Within PBE0-D3(BJ)/SMD//B3LYP-D4, the aqueous reaction H3PO4 + Nb(O)(OH)2(ONb(O)(OH)2) → P(O)(OH)2(ONb(O)(OH)2) + Nb(O)(OH)3 (undissociated molecules at 1 mol/L in pure water, no explicit solvent) (remark: checked against only a few measurements) is found to have a reaction Gibbs energy ΔrG at 25 °C of 1.8 kJ mol⁻¹. Within DFT-r2SCAN, interstitial Rh in alpha-Al2O3 (R-3c) (charge -1, atom: Al with 5 O at 1.77 to 2.13 Å and 1 Rh at 2.20 Å, 2.1 Å from the defect) is found to have a net Bader charge on Al in the ground state of 2.44 e and a change in Al Bader charge relative to the perfect crystal of -0.07 e. A Ga atom (neighbours O at 1.83, 1.86 and 1.93 Å; H at 1.58 Å; nearest metal Zn at 2.98 Å; 1.58 Å from the defect) at interstitial H (charge -1; as H on metal; nearest metals Ga at 1.6 Å, In at 2.2 Å, Zn at 3.2 Å, Zn at 3.3 Å and Zn at 3.3 Å) in amorphous oxide with a metal composition of In:Ga:Zn = 3:1:2 was studied in LAK on r²SCAN geometries (remark: such values missed their lab check; a learned potential made the glass; usually not the lowest form at this charge), where its ⁷¹Ga NMR quadrupolar coupling parameter C_Q equals -21.0 MHz and its asymmetry parameter η of the electric field gradient tensor equals 0.82. Within DFT-r2SCAN, Si at the Σ3 (111) symmetric tilt boundary about [1-10] in bcc Mo (substituting for Mo, 5.82 solute atoms per nm²) is found to have a minimum Si-Mo distance of 2.40 angstrom, a net Bader charge of the Si solute atom of -0.56 e and an expansion normal to the boundary relative to the clean boundary of -0.23 angstrom. Within HSE06-D3(BJ)//r²SCAN+rVV10, the etch step (*O)2SiF2 + PF5(g) → (*O)SiF3 + *OPF4 (PF5 breaking the Si-O back bond) on SiO2(0001) (α-quartz, 9.7 geminal SiOH/nm²) (1.44 nm² cell) (remark: not checked against measurements) is found to have an adsorption energy E_ads before reaction (negative = exothermic) of -0.39 eV, a ΔE_rxn from isolated reactants to product of 2.27 eV and a ΔE_rxn (separated reactants → product, best site found) of 2.13 eV. Within B3LYP-D4/C-PCM, the aqueous cleavage of the Si-O bond of Si(OSi(OH)3)2F-OSi(OH)3 (a cluster model of SiO2) by HF with H3O⁺ (3 further explicit waters, etchant at 1 mol/L, its parts already together, associative path) (remark: this method missed its lab check) is found to have a Gibbs energy change at 25 °C on going from the structure at the foot of the ωB97M-V barrier to the one at its top of 50.6 kJ mol⁻¹. The reaction Si-O + HF → Si-F + H-O of one molecule with one Si-O bond in organosilicate glass (SiCOH) with one methyl group to three Si (modelled as Si30C10O55H30) (at the bond with the lowest transition state found) was studied in r²SCAN on r²SCAN+rVV10 geometries (remark: barely checked against measurements; the glass is a bond-switching model; probably about 0.2 eV too low, to judge by coupled cluster on molecules), where its activation energy Ea from the lowest-energy pre-reaction state at the bond equals 0.95 eV. Within r²SCAN+rVV10, the etch step ClF3(g) → ClF (near the surface, with no covalent bond to it) + 2 F (together on the site's own Si), with the surface's Si-Si (the named bond) parted (the first reaction of ClF3 near the Si-Si back bond of (*Si)3SiF) on Si(111) capped by a monolayer of F, one on each topmost Si (1.15 nm² cell) (remark: a structure isn't fully relaxed) is found to have a zero-point energy contribution to the activation energy from the adsorbed state of -0.05 eV and a ΔZPE of the transition state relative to the separated reactants of -0.03 eV. Within DFT-PBEsol, defective SrTiO3 in the perovskite structure with 1 Sr vacancy and 2 Ti-site Ta per 8 f.u. (lowest arrangement found, stress-free, space group P2, pseudocubic axes a ≤ b ≤ c, single domain at 0 K and fixed strain) (remark: the same calculation in r2SCAN+rVV10 missed its lab check; the cell is polar, so this may be a frozen ferroelectric's response; omits the quantum motion that keeps real SrTiO3 non-polar) is found to have a dielectric constant along b between fields of ±1 MV/cm of 174, an electric-field-induced polarisation in the b direction under 1 MV/cm of 15.31 μC cm⁻² and an energy storage density at 1 MV/cm along b of 5.74 J/cm³. Within r²SCAN+rVV10, La,Ti-codoped polar orthorhombic (Pca2_1) ZrO2 with La on 6.25% and Ti on 3.12% of the cation sites and compensating vacancies on 1.56% of the O sites (stress-free, one quasi-random Zr29La2TiO63 cell) is found to have an orientationally averaged static dielectric constant, clamped cell of 27.5, a static dielectric constant along the long a axis at fixed strain of 23.0, a static relative permittivity εr along the b axis at constant strain of 28.6 and a low-frequency dielectric constant along [001], the polar axis, at constant strain of 30.8. a polar tetragonal (P4mm) PbTiO3(001) slab between the (001) faces of two short-circuited platinum electrodes (21 cation planes thick, ending in PbO, fcc Pt strained to fit the film, abrupt single-domain model) was studied in r²SCAN+rVV10 (remark: the same calculation in HSE06 missed its lab check), where its electron barrier Φe at the interface with negative bound polarization charge equals 1.26 eV, its electron Schottky barrier height with polarization pointing toward the interface equals 0.92 eV, its depth of the valence-band maximum below the electrode Fermi level (P away from the interface) equals 0.77 eV and its Schottky barrier for holes ΦBp (P toward the contact) equals 1.11 eV. gaseous Rh(allyl)3 (name: tris(allyl)rhodium) was studied in binary-encounter-Bethe (BEB) theory on Hartree-Fock orbitals with an ωB97M-V threshold (remark: not checked against measurements; Hartree-Fock's electronic state may differ from DFT's), where its total ionization cross section at an incident electron energy of 8 eV equals 0.0796 Å², its total ionization cross section at an incident electron energy of 10 eV equals 0.801 Å², its total ionization cross section at an incident electron energy of 12 eV equals 2.05 Å², its total ionization cross section at an incident electron energy of 15 eV equals 4.69 Å², its total ionization cross section at an incident electron energy of 20 eV equals 10.3 Å² and its total ionization cross section at an incident electron energy of 30 eV equals 18.8 Å². Within DFT-r2SCAN, an O atom (bonded to 4 In; 3.73 Å from the defect) at interstitial H (charge -1; as H on metal; nearest metals In at 1.8 Å, In at 1.9 Å, Ga at 2.8 Å, Ga at 3.2 Å and In at 3.5 Å) in amorphous InGaO_x (In/Ga = 3/1) (remark: such values missed their lab check; a learned potential made the glass; usually not the lowest form at this charge) is found to have a ¹⁷O C_Q of 2.58 MHz and an asymmetry parameter η of the electric field gradient tensor of 0.70. Within r²SCAN + Kubo-Greenwood on PBEsol geometries, non-crystalline Al3Lu (melt-quenched, atoms at rest) (remark: this method missed its lab check on glasses; a learned potential made the glass) is found to have a residual dc resistivity of 110 micro-ohm cm. Within transition-state theory on rev-vdW-DF2//r²SCAN+rVV10, the reaction [C5H14NSi]* + Hf(MeCp)2Me(OMe) → Me* + [C5H14NSi]Hf(MeCp)2(OMe)* (Hf(MeCp)2Me(OMe) = methoxo(methyl)bis(methylcyclopentadienyl)hafnium) at a full inhibitor layer of (dimethylamino)trimethylsilane (bound by SiMe3(NMe2) → SiC5H14N* + ½ H2; 2.0 per nm²) on bare (110) face of tungsten (1.48 nm² cell, gas at 10 Pa) (remark: not checked against measurements; from a constrained structure, not a true saddle; other bonds change too; with estimated vibrations) is found to have a log10 of the site-normalised net rate (s⁻¹) at 150 °C, parallel reactions not considered of -24.0, a log10 of the site-normalised net rate (s⁻¹) at 250 °C, parallel reactions not considered of -20.4 and a log10 of the site-normalised net rate (s⁻¹) at 350 °C, parallel reactions not considered of -18.0. Within ωB97M(2)//PBE0-D3(BJ), the gas-phase reaction Mo(CO)5(OH2) → Mo(CO)4(OH2) + CO (remark: this method missed its lab check) is found to have a bond dissociation enthalpy (BDE) at 298 K of 141.3 kJ mol⁻¹.